| Crystal | System | Functional | Ge-Ge Wiberg bond order (bond to the leaving group) | net atomic charge of the germanium centre from intrinsic atomic orbitals [e] | IAO charge q(Ge) of the leaving atom [e] |
|---|---|---|---|---|---|
| first intermediate in the aqueous cleavage of the Ge-Ge bond of Ge(OH)F2-GeH3 (a cluster model of germanium) by F⁻ | 3 further explicit waters, etchant at 1 mol/L, associative path; at this point: adduct | ωB97M-V/SMD//B3LYP-D4 | 0.87 | 1.46 | 0.18 |